PET-OMat-S (machine-learned potential) run on orthorhombic NaIn2I3 (Immm) finished: cell volume per atom = 41 Å³/atom
MACE-MPA-0 (machine-learned potential) run on monoclinic Cu2ZrTe3 (C2/m) finished: cell volume per atom = 26 Å³/atom
PBEsol run on orthorhombic ordered Mg0.5Zn0.5Na2SiSe4 (Amm2) finished: cell volume per atom = 27 Å³/atom
SevenNet-l3i5 (machine-learned potential) run on monoclinic NbV3O8 (Pm) finished: cell volume per atom = 12 Å³/atom
PET-OMat-S (machine-learned potential) run on monoclinic Cs2Tl3Cl5 (C2/m) finished: cell volume per atom = 39 Å³/atom
PBEsol run on monoclinic calcium orthovanadate (C2/m) finished: cell volume per atom = 13 Å³/atom
r2SCAN run on tetragonal Ti6C2N (P42/mnm) finished: cell volume per atom = 13 Å³/atom
PBEsol run on tetragonal In2SbSe (P4/mmm) finished: cell volume per atom = 26 Å³/atom
PET-MAD-S 1.6 (machine-learned potential) run on Sc4Bi4Te3Se (I4mm) finished: cell volume per atom = 27 Å³/atom
r²SCAN0 run on orthorhombic SrAu2SnS4 (I222) finished: cell volume per atom = 26 Å³/atom
PBEsol run on orthorhombic TaRh (Pmma) finished: cell volume per atom = 15 Å³/atom
LDA run on monoclinic YAgSSe (P21) finished: cell volume per atom = 22 Å³/atom
r²SCAN+D3(BJ) run on tetragonal CaZr4Zn5 (P4/mmm) finished: cell volume per atom = 19 Å³/atom
r²SCAN+rVV10 run on cubic Co4GaSe8 (F-43m) finished: cell volume per atom = 19 Å³/atom
PET-MAD-S 1.6+D3(BJ) (machine-learned potential) run on monoclinic ordered In0.625Ga0.375Te0.5Se0.5 (Cm) finished: cell volume per atom = 29 Å³/atom
PBEsol run on monoclinic Al6N4AsP (Cm) finished: cell volume per atom = 13 Å³/atom
PET-OMat-S (machine-learned potential) run on hexagonal ScPdGa (P-62m) finished: cell volume per atom = 18 Å³/atom
vdW-DF3-opt2 run on Cd2Si2PAs3 (C2) finished: cell volume per atom = 24 Å³/atom
PBEsol run on orthorhombic HfZrNi2GaSb (Fdd2) finished: cell volume per atom = 17 Å³/atom
HSE06 run on orthorhombic Pb2SnSTeSe (Cmcm) finished: cell volume per atom = 30 Å³/atom
r2SCAN run on trigonal MnNi3Ga2 (P-3m1) finished: cell volume per atom = 12 Å³/atom
PBEsol run on tetragonal ordered CaMg0.25Zn0.75 (I4/mmm) finished: cell volume per atom = 25 Å³/atom
PET-OMat-S (machine-learned potential) run on InSn2Te4 (I-42d) finished: cell volume per atom = 36 Å³/atom
PBEsol run on tetragonal ordered ZnSe0.2Te0.8 (I-4) finished: cell volume per atom = 27 Å³/atom
r²SCAN+D3(BJ)-ATM run on Sc2TiB6 (P6/mmm) finished: cell volume per atom = 9 Å³/atom
r2SCAN run on Cd4ZnSe3S2 (C2) finished: cell volume per atom = 26 Å³/atom
PBEsol run on LaNiRuAl2 (P4/nmm) finished: cell volume per atom = 18 Å³/atom
PBEsol run on monoclinic RuRhFe2P4 (Pm) finished: cell volume per atom = 12 Å³/atom
HSE06 run on tetragonal K4AgAuBr10 (P4mm) finished: cell volume per atom = 34 Å³/atom
r2SCAN run on hexagonal lanthanum lutetium oxide (P63/mmc) finished: cell volume per atom = 16 Å³/atom
PBEsol run on orthorhombic ZnTaNbN4 (Imma) finished: cell volume per atom = 12 Å³/atom
PBEsol run on orthorhombic Na2LiSc6Nb3N12 (Fmm2) finished: cell volume per atom = 11 Å³/atom